## isolated neutral Li–Ge atom pair, lowest electronic state found, relative to the separate atoms
scalar-relativistic ωB97M-V results
remark: not checked against measurements
pair potential V(r) at r = 0.3 Å: 794.7 eV
pair potential V(r) at r = 0.35 Å: 552.4 eV
pair potential V(r) at r = 0.4 Å: 401.5 eV
pair potential V(r) at r = 0.45 Å: 300.4 eV
pair potential V(r) at r = 0.5 Å: 227.9 eV
pair potential V(r) at r = 0.6 Å: 132.9 eV

## an isolated pair of neutral P and Ga atoms, lowest electronic state found, relative to the separate atoms
scalar-relativistic PBE0 results
remark: not checked against measurements
pair potential V(r) at r = 1.1 Å: 43.02 eV
pair potential V(r) at r = 1.2 Å: 27.92 eV
pair potential V(r) at r = 1.3 Å: 17.72 eV
pair potential V(r) at r = 1.4 Å: 10.78 eV
pair potential V(r) at r = 1.5 Å: 6.091 eV
pair potential V(r) at r = 1.6 Å: 3.003 eV

## isolated neutral F–Co atom pair, lowest electronic state found, relative to the separate atoms
scalar-relativistic MP2 results
remark: not checked against measurements; less sure, as one determinant describes the pair poorly
pair potential V(r) at r = 1.5 Å: -3.713 eV

## isolated neutral Ta–Ir atom pair, lowest electronic state found, relative to the separate atoms
scalar-relativistic r2SCAN results
remark: not checked against measurements; lacks spin-orbit coupling, which matters here
pair potential V(r) at r = 1.8 Å: -2.927 eV
pair potential V(r) at r = 2 Å: -5.694 eV

## isolated neutral Fe–Mo atom pair, lowest electronic state found, relative to the separate atoms
scalar-relativistic ωB97M-V results
remark: not checked against measurements
pair potential V(r) at r = 0.25 Å: 11074.8 eV
pair potential V(r) at r = 0.3 Å: 7194.6 eV
pair potential V(r) at r = 0.35 Å: 4802.1 eV
pair potential V(r) at r = 0.4 Å: 3346.8 eV
pair potential V(r) at r = 0.45 Å: 2392.3 eV
pair potential V(r) at r = 0.5 Å: 1747.9 eV

## isolated neutral He–Zr atom pair, lowest electronic state found, relative to the separate atoms
scalar-relativistic CCSD(T) results
remark: not checked against measurements
pair potential V(r) at r = 1.3 Å: 5.897 eV
pair potential V(r) at r = 1.4 Å: 3.803 eV
pair potential V(r) at r = 1.5 Å: 2.463 eV
pair potential V(r) at r = 1.6 Å: 1.626 eV
pair potential V(r) at r = 1.8 Å: 0.810 eV
pair potential V(r) at r = 2 Å: 0.524 eV

## isolated neutral Ca–Cd atom pair, lowest electronic state found, relative to the separate atoms
scalar-relativistic ωB97M-V results
remark: not checked against measurements
pair potential V(r) at r = 3.25 Å: 0.069 eV

## isolated neutral Fe–Cd atom pair, lowest electronic state found, relative to the separate atoms
scalar-relativistic LDA results
remark: not checked against measurements
pair potential V(r) at r = 0.3 Å: 7964.2 eV
pair potential V(r) at r = 0.35 Å: 5353.7 eV
pair potential V(r) at r = 0.4 Å: 3726.0 eV
pair potential V(r) at r = 0.45 Å: 2681.1 eV
pair potential V(r) at r = 0.5 Å: 1970.6 eV
pair potential V(r) at r = 0.6 Å: 1044.2 eV